Calculated properties

Hf3V4Fe2 [P-1]
functional: r2SCAN
plasma energy: 2.52 eV
Fermi-surface rms average of v_F: 2.38 ×10⁵ m/s
ρλ: 21.5 ×10⁻¹⁶ Ω m²
ω_p,min: 2.18 eV
largest principal value of ω_p: 2.78 eV
ρλ along the most favorable axis: 17.6 ×10⁻¹⁶ Ω m²

C12H12O7 [P-1]
functional: r²SCAN+rVV10
2p-projected electron count per C site in the occupied bands: 2.5
occupied C 2p band centre relative to the VBM: -5.38 eV
1s-projected electron count per H site in the occupied bands: 0.6
occupied H 1s band centre relative to the VBM: -5.76 eV
2p-projected electron count per O site in the occupied bands: 4.5
occupied O 2p band centre relative to the VBM: -4.57 eV